{"formula": "V diffusion along the Σ7 (21-30)[0001] symmetric tilt grain boundary in hcp Ru", "xc": "r2SCAN meta-GGA", "remark": "this method missed its lab check", "energy of substitutional V above the most favourable V configuration there [eV]": 0.00, "relative energy of the substitutional V–vacancy pair on Ru sites, referenced to the most stable V state there [eV]": 1.22, "energy difference between the V interstitial or interstitialcy and the most stable state of V there [eV]": 1.25}